Computed values

r²SCAN+U predicts that monoclinic Sr₂ScWO₆ [P2₁/c, No. 14] has an electron occupation of the 3d subshell per scandium atom of 1.3, an occupied Sc 3d band center relative to the valence band maximum of -4.72 eV, an electron occupation of the 5d subshell per tungsten atom of 3.3, an occupied W 5d band center relative to the valence band maximum of -5.42 eV, an electron occupation of the 2p subshell per oxygen atom of 5.1 and an occupied O 2p band center relative to the valence band maximum of -4.23 eV.

r²SCAN+rVV10 gives tetragonal CePo₂ [P4/nmm, No. 129] a largest spin magnetic moment in an atom-centered sphere of 1.06 μ_B.

r²SCAN predicts that TlCr5S8 [C2/m] has an energy offset ΔE to the next same-spin valence band of 0.22 eV.

r²SCAN gives rhombohedral MgMn₄S₈ [R3̄m, No. 166] a ρλ along the worst axis of 199 ×10⁻¹⁶ Ω m² and a degree of spin polarization of the current of 14 %.

r²SCAN predicts that hexagonal Nb₄AlGeC₂ [P6̄m2, No. 187] has a N(EF) of 0.30 per eV per atom.

r²SCAN+U gives rhombohedral Sr₃Fe₂O₈ [R3̄m, No. 166] a conduction-band effective mass parallel to the ab plane of 1.4 mₑ and a me* along c of 24 mₑ.

r²SCAN gives hexagonal HfTi₂ [P6/mmm, No. 191] an electron occupation of the 5d subshell per hafnium atom of 3.1, a normalized first moment of the occupied Hf 5d projected density of states about EF of -1.78 eV, an electron occupation of the 3d subshell per titanium atom of 2.9 and a normalized first moment of the occupied Ti 3d projected density of states about EF of -1.33 eV.

r²SCAN predicts that rhombohedral LaMgPt₄Al₂ [R3̄m, No. 166] has an E_f of -1.09 eV atom⁻¹.

r²SCAN predicts that Ho2Mo3Si4 [P21/c] has an elastic constant C11 of 297 GPa, an elastic constant C12 of 115 GPa, an elastic constant C13 of 94.5 GPa, an elastic constant C22 of 293 GPa, an elastic constant C23 of 88.5 GPa and an elastic constant C33 of 326 GPa.

r²SCAN predicts that tetragonal Ba₂CaAu₂ [P4/mbm, No. 127] has an imaginary part of the interband dielectric function at 0.5 eV of 49, an imaginary part of the interband dielectric function at 0.75 eV of 47, an imaginary part of the interband dielectric function at 1 eV of 38, an imaginary part of the interband dielectric function at 1.25 eV of 28, an imaginary part of the interband dielectric function at 1.5 eV of 14 and an imaginary part of the interband dielectric function at 2 eV of 8.6.

r²SCAN predicts that rhombohedral CrRh₄Ga₃ [R3̄m, No. 166] has an electron occupation of the 4p subshell per gallium atom of 2.1 and a normalized first moment of the occupied Ga 4p projected density of states about EF of -4.38 eV.

r²SCAN gives tetragonal BaAuZn₂Ga [I4mm, No. 107] an imaginary part of the interband dielectric function at 0.5 eV of 20, an imaginary part of the interband dielectric function at 0.75 eV of 31, an imaginary part of the interband dielectric function at 1 eV of 39, an imaginary part of the interband dielectric function at 1.25 eV of 44, an imaginary part of the interband dielectric function at 1.5 eV of 31 and an imaginary part of the interband dielectric function at 2 eV of 26.

r²SCAN+rVV10 predicts that monoclinic C₃H₅ClN₂O [P2₁/c, No. 14] has an electron mass parallel to the b-axis of 1.6 mₑ, an electron effective mass me* at 5° from the (001) normal of 2.5 mₑ and an electron effective mass at 5° from the a axis of 4.6 mₑ.

HSE predicts that cubic ZrRhBi [F4̄3m, No. 216] has a theoretical smallest direct band-gap energy Eg,dir of 1.73 eV, a theoretical Eg^SOC of 1.26 eV and a theoretical lowest direct energy gap with spin–orbit effects of 1.70 eV.

r²SCAN predicts that rhombohedral Sc₃Pt₂ [R3̄, No. 148] has a ħω_p of 1.80 eV, a root mean square (RMS) electron velocity on the Fermi surface of 1.51 ×10⁵ m/s, a bulk resistivity × electron mean free path of 25.7 ×10⁻¹⁶ Ω m², a plasma frequency along the direction where it is lowest of 1.74 eV, a largest principal plasma frequency of 1.91 eV and a best-axis ρλ of 22.6 ×10⁻¹⁶ Ω m².

r²SCAN+rVV10 predicts that trigonal RbLiThCl₆ [P3̄1c, No. 163] has an occupied Cl 3p band center relative to the valence band maximum of -0.82 eV.